- interstitial O near the interface of Al2O3 on Al0.25Ga0.75N(0001), 0.9 Å into the amorphous Al2O3 from interface 1, the Ga face, (0001), of Al0.25Ga0.75N against Al2O3, bonded to 3 Al at charge +1, bonded to 3 Al at charge -2: r2SCAN (remark: one site in one model; shallow levels aren't counted; the defect moves or rebonds away from this site) stable charge with the Fermi level at the VBM of Al0.25Ga0.75N 0.00 e, stable charge with the Fermi level at the CBM of Al0.25Ga0.75N -2 e
- H-transfer step from adsorbed CH3CH to the Rh(100) surface, CH3CH* → CH3C* + H*: optB88-vdW//rev-vdW-DF2 (remark: not checked against measurements) reaction energy (each species adsorbed separately) -0.78 eV
- one Ga atom on free-standing monolayer 1H-WSe2 with two neighbouring empty Se columns: HSE06+rVV10 on r²SCAN+rVV10 geometries (remark: not checked against measurements; leaving the opening costs more) barrier to pass through the sheet from where it lands 0.50 eV, barrier to pass through the sheet from its deepest site 0.73 eV
- Cl on O's site in amorphous Ga-Zn oxide (Ga:Zn = 1:5), mean over sites: HSE06 (remark: a learned potential made the glass; not checked against measurements) reaction energy of filling the O vacancy (negative if favourable) (from ½Cl2, charge 0 when empty and +1 when filled, Fermi level at the conduction band minimum) -1.78 eV, reaction energy of filling the O vacancy (negative if favourable) (from ½Cl2, charge +2 when empty and +1 when filled, Fermi level at the conduction band minimum) -2.75 eV
- AlH(CH3)2 adsorbed on Al-terminated Al3Ti(110) precovered with 15.0 F per nm², 1.4 nm² cell: rev-vdW-DF2 (remark: the surface itself rearranges; an adsorbed state may be short-lived; the layer has a lower arrangement that the search missed; may include a further rebuilding of the surface) shortest bond from adsorbate H to surface Al 1.80 Å, longest Al-C bond length within the adsorbate 1.96 Å, Al-H bond length within the adsorbate 1.75 Å
- Ge(100)-(2×1) with one SH and one H on each dimer, all SH on the same side of the dimer row, etch step (*Ge)2(*GeH)Ge(SH) + HCl(g) → (*Ge)2GeCl(SH) + *GeH2 (HCl breaking the Ge-Ge dimer bond), at the site Ge, initially S at 2.26 Å and Ge at 2.45, 2.46, 2.50 Å, surface cell of 1.28 nm²: ωB97M-V//r²SCAN+rVV10 (remark: not checked against measurements) adsorption energy before reaction (negative if bound) -0.23 eV, reaction energy (from the separated reactants to the product) -0.55 eV
- InAlP2 (P-4m2) with Be on 12.5% of the Al sites (1.4×10²¹ cm⁻³), ordered alloy, periodic array of neutral dopants, at the undoped r2SCAN lattice, no spin-orbit coupling: r2SCAN (remark: not checked against measurements) shift of the valence band edge on doping (aligned at the host's cores) 0.131 eV, spectral weight kept by the valence band edge 99 %, share of the valence band edge on Be 0.8 %, shift of the conduction band edge on doping (aligned at the host's cores) 0.124 eV, spectral weight kept by the conduction band edge 100 %, share of the conduction band edge on Be 1.3 %
- monoclinic ZrO2 in P21/c, monoclinic, C atom occupying an O lattice site neighboring a Nb atom occupying a Zr lattice site, charge -2, spin 1/2, on the O site with 4 Zr at a mean 2.21 Å, about C1 symmetry, nucleus: O with 2 Zr at 2.05 to 2.12 Å and 1 Nb at 2.10 Å, 2.1 Å from the atom with the most spin: r²SCAN on HSE06 geometries quadrupole coupling eQVzz/h of ¹⁷O -1.43 MHz, net spin on the atom (in its Voronoi cell) 0.032 electrons
- gas-phase reaction HfCp2Cl2 + cyclo[NHSiH2NHSiH2] → Hf(NHSiH2NHSiH2(cyclo[CHCHCHCHCH]))CpCl2, second reactant: a molecular model of a silazane ring of two Si; surface modeled: silicon nitride: transition-state theory with Eckart tunneling on PBE0-D3(BJ)//ωB97X-D3(BJ) (remark: not checked against measurements; another of the model's groups binds in the highest saddle, which may lie too low; a structure keeps a stray imaginary mode; part of the path wasn't followed, so the barrier may be higher) log10 of the rate constant in cm³ molecule⁻¹ s⁻¹ (100 °C, high-pressure limit) -25.8, log10 of the rate constant in cm³ molecule⁻¹ s⁻¹ (200 °C, high-pressure limit) -23.8, log10 of the rate constant in cm³ molecule⁻¹ s⁻¹ (300 °C, high-pressure limit) -22.5, log10 of the rate constant in cm³ molecule⁻¹ s⁻¹ (400 °C, high-pressure limit) -21.5
- interstitial sulfur impurity just beneath the (110) face of niobium, energetically most favourable site 2.15–4.3 Å into the slab, at 1.6 S atoms per square nanometre: rev-vdW-DF2 vibrational frequency of S in the fixed host (lowest of three modes) 373 cm⁻¹, vibrational frequency of S in the fixed host (middle of three modes) 373 cm⁻¹, vibrational frequency of S in the fixed host (highest of three modes) 509 cm⁻¹
- NbAl3 in I4/mmm, tetragonal, D0₂₂ type, tensile loading along [001] superimposed on 8 GPa hydrostatic pressure held fixed, remaining stresses relaxed, stress and strain referred to the pressurized reference state: r2SCAN (remark: not checked against measurements; in r2SCAN an instability sets in before the peak) ideal tensile strength (first peak of the true stress) 41.5 GPa, engineering tensile strain at the peak stress 27.5 %
- MgF2(110), ligand transfer F* + SiCl4 → Cl* + SiFCl3, which hands Cl to a top Mg atom (originally bonded to 5 F), 1.58 nm² cell: r²SCAN+rVV10 (remark: not checked against measurements) energy of the most strongly bound state found (relative to the separated reactants) -1.13 eV
- SiC in P63mc, hexagonal, gallium on the silicon sublattice at the Si core of a vacancy-type Frank partial, 4H polytype, b = 1/4[0001], ξ along ⟨11-20⟩, faulted (0001) plane, lowest-energy core among those searched, 12.3 Å line length per defect: r2SCAN (remark: not checked against measurements) transition level above the bulk valence band (+1/0, at the core) 0.94 eV, transition level above the bulk valence band (0/-1, at the core) 1.58 eV, transition level above the bulk valence band (0/-1, in the bulk) 0.13 eV
- wurtzite GaN in P63mc, hexagonal, Cd atom occupying a Ga lattice site neighboring a Be interstitial, most stable geometry for each charge state: r2SCAN (remark: not checked against measurements) relaxation volume (charge +1, Fermi level at the valence band top) 14.7 Å³, relaxation volume (charge +1, Fermi level at the conduction band bottom) 20.5 Å³, slope of the formation energy with tensile biaxial strain in the (001) plane (charge +1, Fermi level at the valence band top) -260 meV/%, slope of the formation energy with tensile strain under uniaxial stress along [100] (charge +1, Fermi level at the valence band top, minimum over orientations) -99 meV/%, slope of the formation energy with tensile strain under uniaxial stress along [100] (charge +1, Fermi level at the valence band top, maximum over orientations) -66 meV/%
- beta-Ga2O3 in C2/m, monoclinic, S atom occupying an O lattice site neighboring a Zn atom occupying a Ga lattice site, charge +3, at a 6-fold site of Ga and a 4-fold site of O, C1 but nearly Cs symmetry, atom: the defect's S, with 2 O, 1 Zn and 1 Ga as neighbours: r2SCAN on-site force constant (stiffest axis, with all other atoms held) 38.4 eV/Å², on-site force constant (middle axis, with all other atoms held) 34.7 eV/Å², on-site force constant (softest axis, with all other atoms held) 18.5 eV/Å²
- α-cristobalite SiO2(101) with 4.9 single Si-OH groups per nm², reaction O-Sb(OEt)2* + Te(SiMe3)2 → O-Sb(OEt)(Te(SiMe3))* + SiMe3(OEt) (ligand swap with a co-reactant; following O-H* + Sb(OEt)3 → O-Sb(OEt)2* + EtOH; the grafted Sb is bonded to one O of the surface), 1.63 nm² surface cell: rev-vdW-DF2//r²SCAN+rVV10 (remark: not checked against measurements) adsorption energy before reaction (negative if bound) -0.74 eV, reaction energy (from the separated reactants to the separated products) -0.84 eV, reaction energy (from the separated reactants to the adsorbed products, before desorption) -0.66 eV
- Co diffusion along the coincidence interface of Cu(111) with Ti-terminated TiN(111), matched at 4:3 surface cells, rotated by 30°, TiN strained by -2.4% and -2.4%: RPBE (remark: the same calculation in r2SCAN missed its lab check; an idealized interface) energy of the substitutional Co above the most stable state of Co there 0.00 eV
- In-Zn-O in the amorphous phase (In:Zn at. ratio 2:1), H atom (neighbours In at 1.91 Å (which has 3 O), Zn at 1.99 Å (4 O), Zn at 2.07 Å (4 O); nearest O at 2.47 and 2.48 Å) at an O vacancy with one H 3.6 Å away (charge 0; as H on metal; the missing O was bonded to 3 In; the metals nearest to the vacant site are In at 2.0 Å, In at 2.0 Å, In at 2.7 Å, In at 3.4 Å and In at 3.5 Å): HSE06 on r²SCAN geometries (remark: not checked against measurements; a learned potential made the glass; it may ionize in a larger cell; this form is never the stable one in HSE06) isotropic ¹H hyperfine coupling 44.3 MHz, principal ¹H hyperfine value (smallest in size) 42.9 MHz, principal ¹H hyperfine value (middle in size) 43.3 MHz, principal ¹H hyperfine value (largest in size) 46.6 MHz
- H/Si(100)-(2×1) (1 ML, one H per dimer atom), Sb atom (in C4H10O2Sb; bonded to 2 O, and to Si of the surface) of the adsorbed product of the step Si-H* + Sb(OEt)3 → Si-Sb(OEt)2* + EtOH, coverage = 0.85/nm2: PBEsol ΔSCF on r²SCAN+rVV10 geometries (remark: its lab check passed, but had no case like this; its calibration, in a metal, may not carry over; the product may have lower forms; less sure, as electrons probably drifted into a level that the hole pulls down) core-level Sb 3d5/2 binding energy (from the vacuum level of the adsorbate-free surface, calibrated to one measured line) 533.87 eV
- Ga dangling bond (two As and one O neighbours) near the interface of Al2O3 on Ga-terminated GaAs(001), 0.8 Å into the GaAs from interface 1, the upper cation-terminated (001) face of GaAs against Al2O3, total charge 0, reaction: among the atoms of Ga-H + H′2, a step that breaks Al-H and H-H and forms Ga-H and H-H: HSE06 (remark: one path at one site in one model; a more direct path may be much lower; a doubtful saddle; no saddle lies above both ends; not checked against measurements) energy of the transition state relative to the neutral passivated site alone and H2 in the gas 1.66 eV
- dissociation of adsorbed Si2Cl6 into SiCl2SiCl3* and Cl* on Si-terminated Mo5Si3(110): optB88-vdW//rev-vdW-DF2 (remark: not checked against measurements) reaction energy (each species adsorbed separately) -1.94 eV
- free-standing Hf0.5Zr0.5O2 slab (parent phase: polar orthorhombic Pca21, orientation: (001), cation layers: 6), P ∥ c, Hf/Zr layer-ordered, 1×2 supercell, passivated by 2 OH⁻ on the +P face and 2 H⁺ on the −P face, 1 Ca_Hf + 1 V_O per 53 Å², dopants in the top cation layer of the −P face: r²SCAN+rVV10 (remark: not checked against measurements; sensitive to the arrangement of H; the k-mesh can miss a band edge) ionisation energy (polarization's positive face) 6.68 eV, ionisation energy (polarization's negative face) 6.53 eV, electron affinity (polarization's positive face) 2.65 eV, electron affinity (polarization's negative face) 2.50 eV, calculated band gap (counting any surface states) 4.03 eV
- N2O* dissociation to N2* + O* on PF3/Ru(0001) with 2.9 PF3 species/nm², surface cell area 1.02 nm²: harmonic transition-state theory on rev-vdW-DF2 (remark: this method missed its lab check on clean surfaces' barriers) log10 of the forward rate constant in s⁻¹ (200 °C) 11.6, log10 of the forward rate constant in s⁻¹ (300 °C) 11.8, log10 of the forward rate constant in s⁻¹ (400 °C) 12.0, log10 of the backward rate constant in s⁻¹ (300 °C, per site at unit coverages) -14.1, log10 of the reaction probability per collision from the gas (300 °C, if the layer doesn't block it) 0.0
- amorphous mixed oxide of indium, gallium and zinc in the atomic proportions 2:1:1, O atom (bonded to 3 In and 1 Ga; 2.71 Å from the defect) at an O vacancy (charge +2; the missing O was bonded to 3 In and 1 Zn; nearest metals In at 2.2 Å, In at 2.4 Å, In at 2.4 Å, Zn at 2.9 Å and Ga at 3.5 Å): r2SCAN (remark: not checked against measurements; a learned potential made the glass; includes a lasting rearrangement of the glass; without the cell's charged background, about 0.2 eV higher per unit of positive charge; with the core hole its sign may differ) initial-state O 1s binding-energy shift (relative to its element's mean in the defect-free film) 0.42 eV, initial-state O 1s binding-energy shift (relative to the same atom without the defect) 0.22 eV